Q: What does optB88-vdW give for WSe2 (P63/mmc, hexagonal) (2H polytype, in tension along [10-10], other stresses relaxed) (remark: not checked against measurements)?
A: The ε_eng at peak tensile stress is 27.5 %.

Task: estimate the PBEsol result for ZrB2 (P6/mmm, hexagonal) (AlB2-type structure, in tension along [10-10], other stresses relaxed) (remark: not checked against measurements).
Answer: ε_eng at peak tensile stress 11.2 %

Task: estimate the r2SCAN result for CdTe (F-43m, cubic) (in tension along [210], other stresses relaxed) (remark: not checked against measurements).
Answer: ε_eng at peak tensile stress 25 %

Q: What does RPBE give for Ni3Sn4 (C2/m, monoclinic) (Ni3Sn4-type structure, axes b < c < a, β = 105°, in tension along [001], other stresses relaxed) (remark: not checked against measurements)?
A: The ε_eng at peak tensile stress is 10 %.

Q: What does r2SCAN give for Mo3Al (Pm-3n, cubic) (Cr3Si-type structure, in tension along [111], other stresses relaxed) (remark: not checked against measurements)?
A: The ε_eng at peak tensile stress is 22.5 %.

Q: What does r2SCAN+rVV10 give for BN (P63/mmc) (layered hexagonal structure, in tension along [2-1-10], other stresses relaxed) (remark: not checked against measurements; in r2SCAN+rVV10 an instability sets in before the peak)?
A: The ε_eng at peak tensile stress is 37.5 %.

Q: What does PBEsol give for ZnTe (F-43m) (in tension along [110], other stresses relaxed) (remark: not checked against measurements)?
A: The ε_eng at peak tensile stress is 25 %.

Q: What does rev-vdW-DF2 give for SnO (P4/nmm) (litharge structure, in tension along [001], other stresses relaxed) (remark: not checked against measurements)?
A: The ε_eng at peak tensile stress is 15 %.

Task: estimate the RPBE result for NiSi2 (Fm-3m, cubic) (fluorite-type structure, in tension along [100], other stresses relaxed) (remark: not checked against measurements; in r2SCAN an instability sets in before the peak).
Answer: ε_eng at peak tensile stress 62.5 %

Task: estimate the PBEsol result for BeTe (F-43m, cubic) (in tension along [111], other stresses relaxed) (remark: not checked against measurements).
Answer: ε_eng at peak tensile stress 15 %

Q: What does r2SCAN give for CuZn (Pm-3m, cubic) (in tension along [100], other stresses relaxed) (remark: not checked against measurements; so low a stress is rough, and there may be a later peak)?
A: The ε_eng at peak tensile stress is 3.8 %.

Q: What does PBEsol give for CdSe (F-43m) (in tension along [111], other stresses relaxed) (remark: not checked against measurements)?
A: The ε_eng at peak tensile stress is 16.9 %.

Q: What does RPBE give for Al3Sc (Pm-3m) (L12 structure, in tension along [221], other stresses relaxed) (remark: not checked against measurements)?
A: The ε_eng at peak tensile stress is 17.5 %.